Computed values

DFT (r2SCAN) predicts that hexagonal ordered UGa1.5Al0.5 (space group P-6m2, No. 187) has a D_calc of 9.17 g cm⁻³, a signed distance to the hull of all other phases (positive above) of 26 meV per atom, a cohesive energy of the solid of 4.17 eV per atom and a DOS at EF of 0.77 per eV per atom.
r²SCAN+rVV10 predicts that orthorhombic TbNiIn2 intermetallic (space group Cmcm, No. 63) has a D_calc of 9.15 g cm⁻³, a signed distance to the hull of all other phases (positive above) of -17 meV per atom and a DOS at EF of 0.43 per eV per atom.
DFT (r2SCAN) gives trigonal Hf6N (hafnium nitride) (space group P-31m, No. 162) a D_calc of 13.15 g cm⁻³, a signed distance to the hull of all other phases (positive above) of 11 meV per atom, a cohesive energy of the solid of 6.80 eV per atom and a DOS at EF of 0.66 per eV per atom.
r²SCAN+rVV10 gives ZnTa2O6 (space group Imm2) a D_calc of 8.08 g cm⁻³, a signed distance to the hull of all other phases (positive above) of 56 meV per atom and a cohesive energy of the solid of 6.72 eV per atom.
optB86b-vdW predicts that orthorhombic Ta3Mo5 intermetallic (space group Immm, No. 71) has a D_calc of 13.02 g cm⁻³, a signed distance to the hull of all other phases (positive above) of 2 meV per atom and a DOS at EF of 0.49 per eV per atom.
DFT (r2SCAN) gives monoclinic Pd2InAs (palladium indium arsenide) (space group P21/c, No. 14) a D_calc of 9.35 g cm⁻³, a signed distance to the hull of all other phases (positive above) of 15 meV per atom, a cohesive energy of the solid of 3.85 eV per atom and a DOS at EF of 0.25 per eV per atom.
DFT (r2SCAN) gives tetragonal Pd3Cu13 intermetallic (space group P4/mmm, No. 123) a D_calc of 9.78 g cm⁻³, a signed distance to the hull of all other phases (positive above) of 1 meV per atom, a cohesive energy of the solid of 4.01 eV per atom and a DOS at EF of 0.33 per eV per atom.
DFT (r2SCAN) predicts that monoclinic ordered TiGe0.25Si0.75 (space group P21/m, No. 11) has a D_calc of 4.81 g cm⁻³, a signed distance to the hull of all other phases (positive above) of 14 meV per atom, a cohesive energy of the solid of 5.33 eV per atom and a DOS at EF of 0.23 per eV per atom.
r²SCAN+rVV10 predicts that cubic TiV2O4 (titanium vanadium oxide) (space group Fd-3m, No. 227) has a D_calc of 4.71 g cm⁻³, a signed distance to the hull of all other phases (positive above) of 19 meV per atom and a cohesive energy of the solid of 6.55 eV per atom.
r²SCAN+rVV10 predicts that tetragonal Ag2InGaSe4 (silver indium gallium selenide) (space group I-4, No. 82) has a D_calc of 5.71 g cm⁻³, a signed distance to the hull of all other phases (positive above) of 1 meV per atom and a cohesive energy of the solid of 3.36 eV per atom.
DFT (r2SCAN) predicts that tetragonal MgMnGe (magnesium manganese germanide) (space group P4/nmm, No. 129) has a D_calc of 4.79 g cm⁻³, a signed distance to the hull of all other phases (positive above) of -36 meV per atom, a cohesive energy of the solid of 3.24 eV per atom and a DOS at EF of 0.29 per eV per atom.
DFT (r2SCAN) predicts that Ag3Au2Sn (space group Fddd) has a D_calc of 12.66 g cm⁻³, a signed distance to the hull of all other phases (positive above) of 49 meV per atom, a cohesive energy of the solid of 3.15 eV per atom and a DOS at EF of 0.26 per eV per atom.
r²SCAN+rVV10 predicts that trigonal NdPdCl (neodymium palladium chloride) (space group P-3m1, No. 164) has a D_calc of 6.08 g cm⁻³ and a signed distance to the hull of all other phases (positive above) of 119 meV per atom.
r²SCAN+U gives monoclinic Ca3Mn2WO9 (calcium manganese tungsten oxide) (space group P21/c, No. 14) a D_calc of 5.40 g cm⁻³ and a signed distance to the hull of all other phases (positive above) of 21 meV per atom.
DFT (r2SCAN) gives trigonal La2SeS2 (space group P-3m1, No. 164) a D_calc of 4.95 g cm⁻³, a signed distance to the hull of all other phases (positive above) of 18 meV per atom and a cohesive energy of the solid of 5.71 eV per atom.
DFT (LDA) predicts that monoclinic PrNdSb4 (praseodymium neodymium antimonide) (space group C2/m, No. 12) has a D_calc of 7.66 g cm⁻³, a signed distance to the hull of all other phases (positive above) of 0 meV per atom and a DOS at EF of 0.28 per eV per atom.
r²SCAN+rVV10 predicts that half-Heusler BiNiSc (space group F-43m, No. 216) has a D_calc of 8.78 g cm⁻³, a signed distance to the hull of all other phases (positive above) of -139 meV per atom and a cohesive energy of the solid of 4.60 eV per atom.
DFT (r2SCAN) gives Ca2LaAgF8 (space group I4/mmm) a D_calc of 4.54 g cm⁻³, a signed distance to the hull of all other phases (positive above) of 38 meV per atom and a cohesive energy of the solid of 5.27 eV per atom.
DFT (r2SCAN) predicts that cubic BaPdGa intermetallic (space group P213, No. 198) has a D_calc of 6.36 g cm⁻³, a signed distance to the hull of all other phases (positive above) of -33 meV per atom, a cohesive energy of the solid of 3.70 eV per atom and a DOS at EF of 0.64 per eV per atom.
r²SCAN+rVV10 gives BiTiNbO6 (space group Pna21) a D_calc of 6.75 g cm⁻³, a signed distance to the hull of all other phases (positive above) of 5 meV per atom and a cohesive energy of the solid of 6.17 eV per atom.
r²SCAN+rVV10 gives Hf2ReAg (space group P4/mmm) a D_calc of 14.72 g cm⁻³, a signed distance to the hull of all other phases (positive above) of -2 meV per atom, a cohesive energy of the solid of 6.39 eV per atom and a DOS at EF of 0.73 per eV per atom.
DFT (r2SCAN) gives monoclinic KSb (potassium antimonide) (space group P21/c, No. 14) a D_calc of 3.46 g cm⁻³, a signed distance to the hull of all other phases (positive above) of -40 meV per atom and a cohesive energy of the solid of 2.28 eV per atom. As measured, KSb (P21/c) has a density of 3.52 g/cm³ (X-ray).
DFT-PBEsol predicts that orthorhombic Hf3SnN (hafnium tin nitride) (space group Cmcm, No. 63) has a D_calc of 12.85 g cm⁻³, a signed distance to the hull of all other phases (positive above) of -10 meV per atom and a DOS at EF of 0.51 per eV per atom.
DFT (r2SCAN) gives orthorhombic Th3C2O (space group Immm, No. 71) a D_calc of 11.07 g cm⁻³, a signed distance to the hull of all other phases (positive above) of 10 meV per atom, a cohesive energy of the solid of 7.32 eV per atom and a DOS at EF of 0.40 per eV per atom.